| Formula | Functional | Remark | Result |
|---|---|---|---|
| transfer of OH from adsorbed Mo(OH) to the Mo(111) surface, leaving a Mo adatom | optB88-vdW//rev-vdW-DF2 | the same calculation in rev-vdW-DF2 missed its lab check | activation barrier from the adsorbed reactant 0.65 eV |
| the reaction TiCp(NH)* → TiCpN* + H* on N/Ti-terminated TiN(100) | r2SCAN+rVV10//rev-vdW-DF2 | the same calculation in rev-vdW-DF2 missed its lab check; the barrier may be too low, as DFT didn't follow the whole path | activation barrier from the adsorbed reactant 1.14 eV |
| the reaction SiHF2* → SiHF* + F* on Si-terminated hexagonal MoSi2(10-11) | rev-vdW-DF2 | this method missed its lab check; the surface itself rearranges; a pose with a barely broken bond is lower | activation barrier from the adsorbed reactant 0.05 eV |
| breakdown of Al(CH2CHCH2)(CH3)2 already adsorbed on Al/Ni-terminated NiAl(110) into Al(CH3)2* and CH2CHCH2* | RPBE//rev-vdW-DF2 | the saddle has no imaginary mode on a rigid slab | activation barrier from the adsorbed reactant 0.13 eV; energy of the transition state relative to the gas-phase reactant 0.16 eV |